DFT results

Formula, System, Method, Remark, QCC C_Q for Zn-67 [MHz]
amorphous phase of InGaZnO4 (270 K/ps quench), "Zn atom (bonded to 4 O at 1.93 to 2.06 Å), quenched sample no. 6, free of defects", LAK on r²SCAN geometries, such values missed their lab check; a learned potential made the glass, 40.2